Task: estimate the HSE03 result for CsCl-type FeSi (at 6 GPa) (remark: doubtful: the average over energy may be far from the value at the Fermi level itself, and can even change the other way).
Answer: density of states within about 0.2 eV of the Fermi level 0.077 states/eV per atom

Task: estimate the rev-vdW-DF2 result for Pd2InAl in Fm-3m.
Answer: density of states within about 0.2 eV of the Fermi level 0.332 states/eV per atom and mean Fermi velocity 10.44 10⁵ m/s

Task: estimate the LDA+SOC result for ordered Zr0.5Ti0.5Se1.5Te0.5 in P3m1.
Answer: density of states within about 0.2 eV of the Fermi level 0.289 states/eV per atom

Q: What does vdW-DF3-opt1 give for ordered Zr0.5Ti0.5Te2 in C2/m (at 2 GPa)?
A: The density of states within about 0.2 eV of the Fermi level is 0.389 states/eV per atom.

Q: What does BEEF-vdW give for CoCuAl in I4mm?
A: The density of states within about 0.2 eV of the Fermi level is 0.497 states/eV per atom, the mean Fermi velocity is 3.878 10⁵ m/s, the Drude plasma energy (mean over directions) is 4.452 eV, the Drude plasma energy (in the basal plane) is 4.272 eV, the Drude plasma energy (along c) is 4.791 eV and the resistivity times mean free path, ρλ (mean over directions) is 11.65 10⁻¹⁶ Ω m².

Q: What does HSE06 give for MoIr2Si2 in P-3m1?
A: The density of states within about 0.2 eV of the Fermi level is 0.382 states/eV per atom, the shear modulus (Hill average) is 81.07 GPa, the Young's modulus (Hill average) is 218.8 GPa, the elastic constant C11 is 390.8 GPa, the elastic constant C12 is 167.5 GPa and the elastic constant C13 is 208.2 GPa.

Task: estimate the WC result for NbPt3 in Pm-3m.
Answer: density of states within about 0.2 eV of the Fermi level 1.366 states/eV per atom and mean Fermi velocity 2.517 10⁵ m/s

Q: What does HISS give for RuSn2 in I4/mcm (-1% biaxial strain in the (110) plane)?
A: The density of states within about 0.2 eV of the Fermi level is 0.421 states/eV per atom, the energy relative to the unstrained cell is 3.602 meV/atom and the mean in-plane stress, positive in tension is -3.014 GPa.

Task: estimate the LDA result for Ta3W5 in P4/mmm.
Answer: density of states within about 0.2 eV of the Fermi level 0.453 states/eV per atom

Task: estimate the rev-vdW-DF2 result for Y2RuNiZn in Imm2 (-1% biaxial strain in the (001) plane).
Answer: density of states within about 0.2 eV of the Fermi level 0.639 states/eV per atom

Q: What does r²SCAN give for InAuSn in I4/mmm?
A: The density of states within about 0.2 eV of the Fermi level is 0.425 states/eV per atom.

Q: What does r²SCAN give for HfGe2 in Cmcm (+1.5% biaxial strain in the (001) plane, other dimensions held)?
A: The density of states within about 0.2 eV of the Fermi level is 0.280 states/eV per atom, the energy relative to the unstrained cell is 6.412 meV/atom and the mean in-plane stress, positive in tension is 3.698 GPa.

Task: estimate the WC result for BaMgGa in P4/nmm (on the lattice of BaMgSi).
Answer: density of states within about 0.2 eV of the Fermi level 0.747 states/eV per atom

Q: What does SG4 give for CaLa2SbN in P4/mmm?
A: The density of states within about 0.2 eV of the Fermi level is 0.627 states/eV per atom.

Task: estimate the HSE12s result for NbO in Pm-3m (+0.5% uniaxial strain along [111]).
Answer: density of states within about 0.2 eV of the Fermi level 0.215 states/eV per atom, energy relative to the unstrained cell 0.346 meV/atom and uniaxial stress, positive in tension 1.853 GPa

Task: estimate the rSCAN result for Ti4AlC2S in P-6m2.
Answer: density of states within about 0.2 eV of the Fermi level 0.272 states/eV per atom

Q: What does WC give for MgSc3Ru2 in P4/mmm?
A: The density of states within about 0.2 eV of the Fermi level is 0.602 states/eV per atom.

Task: estimate the r2SCAN-L result for TaRh2 in Cmmm.
Answer: density of states within about 0.2 eV of the Fermi level 0.502 states/eV per atom

Q: What does HSE06 give for TaNb2W2Mo in Cmmm?
A: The density of states within about 0.2 eV of the Fermi level is 0.631 states/eV per atom.

Task: estimate the HSE06 result for BePbSb2 in I-42d (+1% biaxial strain in the (100) plane).
Answer: density of states within about 0.2 eV of the Fermi level 0.035 states/eV per atom, energy relative to the unstrained cell 1.401 meV/atom and mean in-plane stress, positive in tension 0.773 GPa

Q: What does r²SCAN give for VTiSiC3 in P3m1 (at 1.5 GPa)?
A: The density of states within about 0.2 eV of the Fermi level is 0.396 states/eV per atom.

Q: What does HISS give for ZrMoGe2Sb2 in P4mm?
A: The density of states within about 0.2 eV of the Fermi level is 0.195 states/eV per atom.

Task: estimate the GFN1-xTB (tight binding) result for 1T-TiS2 in P-3m1 (+3.38% shear strain between [11-20] and [1-100]).
Answer: density of states within about 0.2 eV of the Fermi level 1.657 states/eV per atom, mean Fermi velocity 0.493 10⁵ m/s, energy relative to the unstrained cell 2.823 meV/atom and shear stress 1.532 GPa

Q: What does PBEsol give for TaMoAu2 in Cmmm?
A: The density of states within about 0.2 eV of the Fermi level is 0.885 states/eV per atom, the mean Fermi velocity is 4.161 10⁵ m/s, the shear modulus (Hill average) is 79.09 GPa, the Young's modulus (Hill average) is 212.7 GPa, the Drude plasma energy (mean over directions) is 5.966 eV and the resistivity times mean free path, ρλ (mean over directions) is 7.528 10⁻¹⁶ Ω m².